Computed values

Formula & Symmetry & System & Theory & Result & expt. \\
\hline
TiW15Rh48 & No. 42 & - & DFT-r2SCAN & V/N 14.0 A^3/atom & - \\
Sc3Cu3Sb4 & No. 220 & (310) facet & DFT-r2SCAN & VBM depth below vacuum 4.46 eV & - \\
dolomite CaMg(CO3)2 & R-3 & - & DFT-r2SCAN & ΔHf -2.33 eV per atom & formation enthalpy -2326.3 kJ/mol (dolomite, 298 K) \\
Mn3Ni7Ge2 & No. 139 & - & DFT-r2SCAN & V/N 11.8 A^3/atom & - \\
Sc4Se3S & No. 65 & - & r2SCAN+rVV10 & bulk modulus B0 94 GPa & - \\
YNi4Si & No. 65 & - & DFT-r2SCAN & ΔHf -0.59 eV per atom & - \\
Sm2TlTe & No. 166 & neutral vacancy on the thallium sublattice (V_{Tl}), Tl-rich & r2SCAN+rVV10 & E_f 1.85 eV & - \\
AgMg2AlS4 & No. 121 & - & r2SCAN+rVV10 & V/N 21.7 A^3/atom & - \\
K2Th2Se5 & Cmce & (100) surface & r2SCAN+rVV10 & VBM depth below vacuum 3.12 eV & - \\
Ti2FeRu4RhB2 & No. 127 & (311) facet & DFT-r2SCAN & surface formation energy 2.78 J m⁻² & - \\
perovskite KZnF3 & - & - & DFT-HSE06 & calculated minimum direct band gap 8.07 eV & - \\
Ag2CdSnTe4 & I-42m & interstitial Fe & r2SCAN, against HSE06's band edges & deepest defect transition level, from the nearer of the VBM and CBM 0.18 eV & - \\
ScAl3N4 & Cm & - & DFT-HSE06 & calculated minimum direct band gap 5.11 eV & - \\
Sr3In3Al & No. 12 & - & r2SCAN+rVV10 & calculated band gap Eg 0.00 eV & - \\
Co3Ga2 & No. 166 & - & DFT-r2SCAN & elastic shear modulus 49 GPa; Young modulus 131 GPa & - \\
NaCaYF6 & No. 143 & (11-20) facet & DFT-r2SCAN & surface formation energy 0.84 J m⁻² & - \\